First-principles data

CF$_3$CHO/Ir(111) adsorption system / rev-vdW-DF2 (remark: this method missed its lab check on binding energies) / G$_{ads}$ (harmonic), 10 Pa, 200 °C 0.29 eV / G$_{ads}$ (harmonic), 10 Pa, 300 °C 0.58 eV / G$_{ads}$ (harmonic), 10 Pa, 400 °C 0.86 eV
atomic F adsorbed on Mo(111) / RPBE//rev-vdW-DF2 (remark: the same calculation in rev-vdW-DF2 missed its lab check on binding energies) / G$_{ads}$ (harmonic), 10 Pa, 200 °C -4.04 eV / G$_{ads}$ (harmonic), 10 Pa, 300 °C -3.84 eV / G$_{ads}$ (harmonic), 10 Pa, 400 °C -3.64 eV
MoCl$_5$* on Si-terminated t-MoSi$_2$(112) / RPBE//rev-vdW-DF2 (remark: the same calculation in rev-vdW-DF2 missed its lab check on binding energies; some starts fell apart, so it may be short-lived) / G$_{ads}$ (harmonic), 10 Pa, 200 °C -0.45 eV / G$_{ads}$ (harmonic), 10 Pa, 300 °C -0.16 eV / G$_{ads}$ (harmonic), 10 Pa, 400 °C 0.13 eV
Hacac on Rh(111), Hacac: acetylacetone (enol) / rev-vdW-DF2 (remark: this method missed its lab check on binding energies) / G$_{ads}$ (harmonic), 10 Pa, 200 °C -0.08 eV / G$_{ads}$ (harmonic), 10 Pa, 300 °C 0.23 eV / G$_{ads}$ (harmonic), 10 Pa, 400 °C 0.54 eV
CH$_3$CHNCH$_3$ on the mixed aluminum/scandium-terminated Al$_3$Sc (111) surface / optB88-vdW//rev-vdW-DF2 (remark: the same calculation in rev-vdW-DF2 missed its lab check on binding energies) / G$_{ads}$ (harmonic), 10 Pa, 200 °C -0.44 eV / G$_{ads}$ (harmonic), 10 Pa, 300 °C -0.15 eV / G$_{ads}$ (harmonic), 10 Pa, 400 °C 0.13 eV
Ru(Me-amd)2(CO)2 adsorbed on Ru(0001), Me-amd: N,N'-dimethylacetamidinate / optB88-vdW//rev-vdW-DF2 (remark: the same calculation in rev-vdW-DF2 missed its lab check on binding energies) / G$_{ads}$ (harmonic), 10 Pa, 200 °C -1.61 eV / G$_{ads}$ (harmonic), 10 Pa, 300 °C -1.20 eV / G$_{ads}$ (harmonic), 10 Pa, 400 °C -0.80 eV
HCHO/TiSi$_2$(021) adsorption system (C49 phase, Si outermost layer, axes ordered a < c < b) / RPBE//rev-vdW-DF2 (remark: the same calculation in rev-vdW-DF2 missed its lab check on binding energies; the surface itself rearranges) / G$_{ads}$ (harmonic), 10 Pa, 200 °C 0.22 eV / G$_{ads}$ (harmonic), 10 Pa, 300 °C 0.49 eV / G$_{ads}$ (harmonic), 10 Pa, 400 °C 0.75 eV
CuCl/Cu(111) adsorption system / RPBE//rev-vdW-DF2 (remark: the same calculation in rev-vdW-DF2 missed its lab check on binding energies) / G$_{ads}$ (harmonic), 10 Pa, 200 °C -0.51 eV / G$_{ads}$ (harmonic), 10 Pa, 300 °C -0.28 eV / G$_{ads}$ (harmonic), 10 Pa, 400 °C -0.05 eV